formula; system; method; remark; log10 of the net rate per site in s⁻¹ at 150 °C, ignoring competing reactions; log10 of the net rate per site in s⁻¹ at 250 °C, ignoring competing reactions; log10 of the net rate per site in s⁻¹ at 350 °C, ignoring competing reactions
bare Ru(0001) surface; "reaction Ru(chd)(CO)3 → C9H7O3Ru* + H* (by C-H scission; Ru(chd)(CO)3 = tricarbonyl(1,3-cyclohexadiene)ruthenium) at a full inhibitor layer of ethanol (bound by EtOH → C2H5O* + ½ H2; 5.7 per nm²), 1.57 nm² cell, gas at 10 Pa"; transition-state theory on rev-vdW-DF2//r2SCAN+rVV10; "not checked against measurements; an unconfirmed saddle; no path to this product was searched; the inhibitors move aside, over an unknown barrier; with estimated vibrations"; -20.8; -17.6; -15.3
(101) surface of α-cristobalite SiO2 with 4.9 single Si-OH groups per nm²; "reaction O-H* + Ru(EtCp)2 → O-Ru(EtCp)* + EtCpH (Ru(EtCp)2 = bis(ethylcyclopentadienyl)ruthenium) at a full inhibitor layer of (dimethylamino)trimethylsilane (bound by SiMe3(NMe2) + H* → SiC3H9* + C2H7N; 2.5 per nm²), 1.63 nm² cell, gas at 10 Pa"; transition-state theory on rev-vdW-DF2//r2SCAN+rVV10; "not checked against measurements; a higher saddle may lie on the way; with estimated vibrations"; -43.0; -35.5; -30.3
a-Si3N4 with 4.3 NH2/nm² and 4.3 NH/nm²; "reaction [C8H17O3P]H* + RuO4 → [C8H17O3P]ORuO2(OH)* at a full inhibitor layer of octylphosphonic acid (bound by OctPO3H2 + NH2* → PC8H18O3* + NH3; 4.3 per nm²), 1.16 nm² cell, gas at 10 Pa"; transition-state theory on r2SCAN+rVV10; "not checked against measurements; its edge-sharing tetrahedra may be unusually reactive; one patch of a glass that a learned potential made; the slab has a lower form; with estimated vibrations"; -5.3; -4.1; -3.3